DFT results

C substituting for N next to S substituting for N in boron nitride in F-43m (charge +1, spin 1/2, about Cs symmetry, nucleus: N with 4 B at 1.53 to 1.59 Å, 2.57 Å from the atom with the most spin, mean of 2 alike) was studied in DD-PBE0 on HSE06 geometries (remark: the sign means little, as η is near 1), where its ¹⁴N nuclear quadrupole coupling constant equals 0.48 MHz. Within r2SCAN on HSE06 geometries, Ag substituting for Al in wurtzite aluminum nitride in P6_3mc (charge +1, spin 3/2, about C3v symmetry, nucleus: N with 4 Al at 1.87 to 1.90 Å, 4.8 Å from the atom with the most spin, mean of 6 alike) is found to have a ¹⁴N nuclear quadrupole coupling constant of -0.07 MHz and a Voronoi spin population of the atom of 0.037 electrons.